Simulation summary

formula & method & remark & result \\
\hline
CuPd(110) on HfO2(−111) (baddeleyite structure) & r2SCAN+rVV10 & this method failed a lab check: a work of adhesion's change between two substrates & work of separation (WoS) 1.28 J m-2; interfacial work of adhesion (bounded above by 2γ of the metal) 1.28 J m-2; contact angle 110 deg \\
R3m GeTe(11-20) on C2/c Bi2Ti4O11(201) & r2SCAN+rVV10 & - & work of interfacial separation 0.44 J m-2; shortest film–substrate distance 1.90 Å; dipole-induced potential shift at the interface -0.05 eV \\
Sr3SiO5 (100) [P4/ncc]/La2O3 (0001) [P-3m1] interface & r2SCAN+rVV10 & - & work of interfacial separation 0.88 J m-2; shortest film–substrate distance 2.36 Å; dipole-induced potential shift at the interface -1.41 eV \\
LaOCl (001) [P4/nmm]/Gd3BiO3 (100) [C2/m] interface & r2SCAN+rVV10 & - & work of interfacial separation 0.48 J m-2; shortest film–substrate distance 2.86 Å; dipole-induced potential shift at the interface 0.23 eV \\
Bi (0001) deposited on LaGaO3 (100) & r2SCAN+rVV10 & this method failed a lab check: a work of adhesion's change between two substrates & work of separation (WoS) 0.43 J m-2; interfacial work of adhesion (bounded above by 2γ of the metal) 0.43 J m-2 \\
P42/mnm IrO2(110) on Pm-3m CuAu3(100) & r2SCAN+rVV10 & - & work of interfacial separation 2.19 J m-2; shortest film–substrate distance 1.86 Å; contact potential difference Φ(IrO2) − Φ(CuAu3) 1.08 eV \\
Nb2Se (100) [C2/m]/InBO3 (10-11) [R-3c] interface & r2SCAN+rVV10 & this method failed a lab check: work of separation & work of interfacial separation 1.31 J m-2 \\
Tl(0001) on MgTiO3(10−14) (ilmenite structure) & r2SCAN+rVV10 & this method failed a lab check: a work of adhesion's change between two substrates & work of separation (WoS) 0.47 J m-2; interfacial work of adhesion (bounded above by 2γ of the metal) 0.47 J m-2; contact angle 90 deg \\
BaTe3 (100) [P-421m]/SrIn2P2 (10-10) [P63/mmc] interface & r2SCAN+rVV10 & - & work of interfacial separation 0.38 J m-2; shortest film–substrate distance 2.86 Å; dipole-induced potential shift at the interface 1.12 eV \\
CdGeAs2 (110) [I-42d]/RbSmSe2 (10-11) [R-3m] interface & r2SCAN+rVV10 & - & work of interfacial separation 0.33 J m-2; shortest film–substrate distance 2.44 Å; dipole-induced potential shift at the interface 1.38 eV \\
Fd-3m HfW2(111) on Im-3m Ta(111) & r2SCAN+rVV10 & - & work of interfacial separation 6.04 J m-2; shortest film–substrate distance 2.64 Å; contact potential difference Φ(HfW2) − Φ(Ta) 1.14 eV \\
Cu2O (110) [Pn-3m]/IrAs3 (110) [Im-3] interface & r2SCAN+rVV10 & - & work of interfacial separation 1.71 J m-2; shortest film–substrate distance 2.21 Å; dipole-induced potential shift at the interface 0.12 eV \\
Ni2Si (100) [Pnma]/NdZn (110) [Pm-3m] interface & r2SCAN+rVV10 & - & work of interfacial separation 3.42 J m-2; shortest film–substrate distance 2.38 Å; contact potential difference Φ(Ni2Si) − Φ(NdZn) 1.28 eV \\
Pm-3m Ti3InN(100) on P41212 Ti5Si4(001) & r2SCAN+rVV10 & - & work of interfacial separation 3.46 J m-2; shortest film–substrate distance 1.88 Å; contact potential difference Φ(Ti3InN) − Φ(Ti5Si4) -0.72 eV \\
LaOS (110) [Cmce]/CuSbS2 (001) [Pnma] interface & r2SCAN+rVV10 & - & work of interfacial separation 0.88 J m-2; shortest film–substrate distance 2.71 Å; dipole-induced potential shift at the interface -1.19 eV \\
Pb (100) [Fm-3m]/Ni2Si (001) [Pnma] interface & r2SCAN+rVV10 & - & work of interfacial separation 2.03 J m-2; shortest film–substrate distance 2.55 Å; contact potential difference Φ(Pb) − Φ(Ni2Si) -0.93 eV \\
HoRh (110) [Pm-3m]/BaTiO3 (010) [Amm2] interface & r2SCAN+rVV10 & this method failed a lab check: work of separation & work of interfacial separation 1.88 J m-2 \\
Fd-3m MgAl2O4(110) on Fd-3m Ge(110) & r2SCAN+rVV10 & - & work of interfacial separation 1.10 J m-2; shortest film–substrate distance 1.94 Å; dipole-induced potential shift at the interface -1.36 eV \\
TaB2 (0001) [P6/mmm]/PaN (111) [Fm-3m] interface & r2SCAN+rVV10 & - & work of interfacial separation 4.75 J m-2; shortest film–substrate distance 2.47 Å; contact potential difference Φ(TaB2) − Φ(PaN) 3.14 eV \\
Co (100) [Fm-3m]/Ti3B4 (001) [Immm] interface & r2SCAN+rVV10 & - & work of interfacial separation 3.87 J m-2; shortest film–substrate distance 2.27 Å; contact potential difference Φ(Co) − Φ(Ti3B4) 0.60 eV \\
W (110) deposited on Ta3N5 (110) & r2SCAN+rVV10 & this method failed its lab check & work of separation (WoS) 2.84 J m-2; interfacial work of adhesion (bounded above by 2γ of the metal) 2.84 J m-2; contact angle 106 deg \\
HoMg (110) [Pm-3m]/Ag2BaGeS4 (110) [I-42m] interface & r2SCAN+rVV10 & this method failed a lab check: work of separation & work of interfacial separation 1.98 J m-2 \\
I4/mmm SnF4(001) on P4/nmm ThOSe(001) & r2SCAN+rVV10 & - & work of interfacial separation 0.66 J m-2; shortest film–substrate distance 2.57 Å; dipole-induced potential shift at the interface 0.67 eV \\
Fm-3m Cs2TeCl6(100) on Cmce Bi2TeO6(010) & r2SCAN+rVV10 & - & work of interfacial separation 0.33 J m-2; shortest film–substrate distance 2.86 Å; dipole-induced potential shift at the interface -1.57 eV \\
HfS2 (0001) [P-3m1]/AlInN2 (010) [Pmc21] [wurtzite (10-10)] interface & r2SCAN+rVV10 & - & work of interfacial separation 0.53 J m-2; shortest film–substrate distance 2.76 Å; dipole-induced potential shift at the interface 0.19 eV \\
AlAs (110) [F-43m]/Bi2O2Se (103) [I4/mmm] interface & r2SCAN+rVV10 & - & work of interfacial separation 1.22 J m-2; shortest film–substrate distance 1.73 Å; dipole-induced potential shift at the interface 0.82 eV \\
P63/m Si3N4(11-20) on I-42d ZnSnAs2(101) & r2SCAN+rVV10 & - & work of interfacial separation 2.07 J m-2; shortest film–substrate distance 1.88 Å; dipole-induced potential shift at the interface 0.58 eV \\
Pnma MoGe2(100) on P63mc CdS(10-10) & r2SCAN+rVV10 & this method failed a lab check: work of separation & work of interfacial separation 1.28 J m-2 \\
Nb4N5 (001) [I4/m]/K2PtCl6 (100) [Fm-3m] interface & r2SCAN+rVV10 & this method failed a lab check: work of separation & work of interfacial separation 1.08 J m-2 \\
NbRh3 (111) [Pm-3m]/MgF2 (101) [P42/mnm] interface & r2SCAN+rVV10 & this method failed a lab check: work of separation & work of interfacial separation 1.08 J m-2 \\
Rh (001) deposited on WO2 (111) & r2SCAN+rVV10 & this method failed its lab check & work of separation (WoS) 2.70 J m-2; interfacial work of adhesion (bounded above by 2γ of the metal) 2.70 J m-2; contact angle 97 deg \\
Ru (0001) deposited on N-terminated ε-TaN-structured TaN (11−21) & r2SCAN+rVV10 & - & work of separation (WoS) 3.43 J m-2; interfacial work of adhesion (bounded above by 2γ of the metal) 3.43 J m-2; contact angle 87 deg; metal–substrate distance 1.29 Å \\